Calculated properties

* gaseous CuCp(OH), name: (cyclopentadienyl)(hydroxo)copper: G0W0@ωB97X-D3(BJ)//ωB97X-D3(BJ) (remark: not checked against measurements) binding energy of the occupied level numbered 7 from the HOMO, degenerate sets counted once 10.6 eV, binding energy of the occupied level numbered 8 from the HOMO, degenerate sets counted once 11.3 eV, binding energy of the occupied level numbered 9 from the HOMO, degenerate sets counted once 11.4 eV, binding energy of the occupied level numbered 10 from the HOMO, degenerate sets counted once 11.7 eV, binding energy of the occupied level numbered 11 from the HOMO, degenerate sets counted once 11.9 eV, binding energy of the occupied level numbered 12 from the HOMO, degenerate sets counted once 12.2 eV